First-principles data

Compound	Symmetry	Case	Theory	Remark	A_iso(¹¹⁵In) [MHz]	Axial hyperfine parameter b for indium-115 (with A∥ = a + 2b) [MHz]
bixbyite In2O3	Ia-3	vacancy of In next to a vacancy of O, charge 0, spin 1/2, on the In site with 6 O at a mean 2.19 Å, about C1 symmetry, nucleus: In with 6 O at 2.09 to 2.22 Å, 2.17 Å from the atom with the most spin	HSE	this charge is never the stable one; the isotropic part lacks core polarization	-105	-2.97
IGZO	P2/m, monoclinic	Li(Zn), Ga and Zn ordered in rows, charge 0, spin 1/2, about C1 symmetry, nucleus: In with 6 O at 2.14 to 2.26 Å, 3.11 Å from the atom with the most spin	r2SCAN on HSE06 geometries	the isotropic part lacks core polarization	-15.2	-0.43